Simulation summary

Compound	Symmetry	System	Functional	Remark	Result
hexagonal LiNbO₂	P6₃/mmc	600 K	DFT (r2SCAN)	-	wavenumber below which vibrational modes carry 50% of the heat current 185 cm-1; wavenumber below which vibrational modes carry 90% of the heat current 332 cm-1
rhombohedral CuInF₆	R3̄	600 K	DFT (r2SCAN)	-	phononic part of the thermal conductivity 3.5 W m-1 K-1; isotopically pure κph 3.5 W m-1 K-1; lattice thermal conductivity at a grain size of 100 nm 2.8 W m-1 K-1; thermal diffusivity α (lattice only) 1.1 mm²/s; volumetric specific heat at constant volume 3.16 MJ/(m³ K); Cv-weighted anharmonic phonon linewidth as % of frequency 5.7
Rb2CuCl3	Pnma	-	r²SCAN and r²SCAN+rVV10	-	highest polar LO phonon frequency 236 cm-1
CaGa2Te4	Cccm	-	r²SCAN+rVV10	without LO-TO splitting	highest phonon wavenumber at q = 0 (without LO–TO splitting) 242 cm-1
BaMg2Hf2O7	I4/mmm	holes	r²SCAN+SOC	-	Seebeck coefficient (1e+18 cm⁻³ doping, 900 K) 763 μV/K; Seebeck coefficient (1e+19 cm⁻³ doping, 900 K) 564 μV/K; Seebeck coefficient (1e+20 cm⁻³ doping, 900 K) 366 μV/K; Seebeck coefficient (1e+21 cm⁻³ doping, 900 K) 172 μV/K
tetragonal LiEu(SO₄)₂	P4̄n2	-	DFT (r2SCAN)	-	ΔHf -1.96 eV per atom
monoclinic Sr₂GeS₄	P2₁/m	holes	HSE06+SOC	-	maximum PF/τ at room temperature 9.7 ×10¹⁰ W/(m K² s); maximum PF/τ at 600 K 20 ×10¹⁰ W/(m K² s); maximum PF/τ at 900 K 29 ×10¹⁰ W/(m K² s)
monoclinic Rb₃Ce₂YTe₆	C2/m	300 K	r²SCAN+rVV10	-	a-axis κph within one 100 nm crystallite 2.1 W m-1 K-1; single-grain lattice thermal conductivity κl (b axis, 100 nm grain) 1.9 W m-1 K-1; intragranular κ_lat along the c axis (grain size 100 nm) 1.4 W m-1 K-1
tetragonal BaPdGe₃	I4mm	-	DFT (r2SCAN)	-	mean Ba on-site force constant 82 N/m; mean Pd on-site force constant 109 N/m; mean Ge on-site force constant 86 N/m
orthorhombic Ca₃PbH₂	Cmcm	-	r²SCAN+SOC	The undoped crystal's own electrons and holes change the coefficient by 10 μV/K or more up to 10¹⁸ per cm³ at 300 K, up to 10¹⁹ at 600 K and up to 10²⁰ at 900 K, and the second set's often at heavier doping and lower temperature too. Those values, of which some even have their sign reversed, hang on the gap, and on giving electrons and holes the same relaxation time. r2SCAN usually makes a gap too narrow. HSE06 gives these bands a gap of 0.26 eV	intrinsic Seebeck coefficient along the a axis at room temperature 270 μV/K; intrinsic Seebeck coefficient along the a axis at 600 K 160 μV/K; intrinsic Seebeck coefficient along the a axis at 900 K 76 μV/K; Seebeck tensor component Sbb at room temperature without doping -169 μV/K; Seebeck tensor component Sbb at 600 K without doping -136 μV/K; Seebeck tensor component Sbb at 900 K without doping -124 μV/K
hexagonal W₃MoSe₄S₄	P6̄m2	-	r²SCAN+rVV10	-	maximum phonon frequency 429 cm-1; arithmetic mean of the phonon frequencies 240 cm-1; θD (from mean phonon frequency) 460 K; maximum phonon gap width Δω_max 0 cm-1; zero-point vibrational energy (ZPVE) 44.6 meV/atom; constant-volume specific heat (Cv, 298 K) 0.242 J/(g K)
trigonal Ag₂CrS₂F	P3̄m1	-	DFT (r2SCAN)	-	computed electronic band gap 0.95 eV
tetragonal PrCo₂Ge₂	I4/mmm	-	DFT (r2SCAN)	-	mean vibrational wavenumber of the Pr sublattice 110 cm-1; mean vibrational wavenumber of the Co sublattice 197 cm-1; mean vibrational wavenumber of the Ge sublattice 185 cm-1
KGe3TaO9	P-6c2	-	DFT (r2SCAN)	-	strongest infrared line wavenumber 782 cm-1; highest infrared intensity among the vibrational modes 3810 km/mol; total integrated IR intensity 11936 km/mol; highest polar LO phonon frequency 934 cm-1
monoclinic TaON	C2/m	-	DFT (r2SCAN)	-	high-frequency dielectric constant 6.72; lattice contribution to the permittivity ε_latt 27.9; index of refraction 2.59; linear birefringence 0.228; below-bandgap Fresnel reflectance 0.196; clamped-ion polarisability 6.32 Å³ per formula unit
SrRu3O9	P21/m	at 300 K	DFT (r2SCAN)	-	wavenumber below which vibrational modes carry 50% of the heat current 70 cm-1; wavenumber below which vibrational modes carry 90% of the heat current 188 cm-1
trigonal SrGeTeO₆	P312	600 K	DFT (r2SCAN)	-	percentage ratio of third-order to harmonic forces under classical thermal sampling 18; percent of heat-carrying phonon scattering due to four-phonon processes 9; Wigner coherence term as a percentage of total κL 7
Sr3InP3	Pnma	electrons	HSE06+SOC	-	Seebeck coefficient (1e+18 cm⁻³ doping, 300 K) -426 μV/K; Seebeck coefficient (1e+19 cm⁻³ doping, 300 K) -235 μV/K; Seebeck coefficient (1e+20 cm⁻³ doping, 300 K) -89 μV/K
defect zinc-blende Si₃P₄	-	600 K	DFT (r2SCAN)	-	phononic part of the thermal conductivity 17 W m-1 K-1; isotopically pure κph 17 W m-1 K-1; lattice thermal conductivity at a grain size of 100 nm 11 W m-1 K-1; thermal diffusivity α (lattice only) 8.3 mm²/s; volumetric specific heat at constant volume 2.09 MJ/(m³ K); Cv-weighted anharmonic phonon linewidth as % of frequency 0.85
triclinic Cd(H₂PO₃)₂·H₂O	P1̄	electrons	HSE06+SOC	-	Seebeck coefficient (1e+18 cm⁻³ doping, 600 K) -674 μV/K; Seebeck coefficient (1e+19 cm⁻³ doping, 600 K) -476 μV/K; Seebeck coefficient (1e+20 cm⁻³ doping, 600 K) -278 μV/K; Seebeck coefficient (1e+21 cm⁻³ doping, 600 K) -88 μV/K
trigonal LaCuZnP₂	P3m1	-	DFT (r2SCAN)	-	maximum phonon frequency 344 cm-1; highest zone-center longitudinal optical phonon frequency 339 cm-1; arithmetic mean of the phonon frequencies 178 cm-1; θD (from mean phonon frequency) 342 K; maximum phonon gap width Δω_max 41 cm-1; zero-point vibrational energy (ZPVE) 33.2 meV/atom
SmPd2Ge2	I4/mmm	-	DFT (r2SCAN)	-	vibrational Helmholtz free energy at 50 K 24 meV/atom; vibrational Helmholtz free energy at 100 K 18 meV/atom; vibrational Helmholtz free energy at 200 K -6 meV/atom; vibrational Helmholtz free energy at 298 K -42 meV/atom; vibrational Helmholtz free energy at 600 K -195 meV/atom; vibrational Helmholtz free energy at 1000 K -457 meV/atom
orthorhombic Sr₃CaO₄	Cmmm	electrons	HSE06+SOC	-	Seebeck coefficient (1e+18 cm⁻³ doping, 900 K) -659 μV/K; Seebeck coefficient (1e+19 cm⁻³ doping, 900 K) -461 μV/K; Seebeck coefficient (1e+20 cm⁻³ doping, 900 K) -268 μV/K; Seebeck coefficient (1e+21 cm⁻³ doping, 900 K) -103 μV/K
Ca4SbPO	I4mm	-	HSE06+SOC	-	intrinsic σ/τ at 900 K 9.1e-05 ×10¹⁸ per Ω m s